We ran r2SCAN meta-GGA on monoclinic Cu₂BeRe₆Te₃S₈ (space group C2/c, monoclinic) and found that its E_form is -0.46 eV/atom.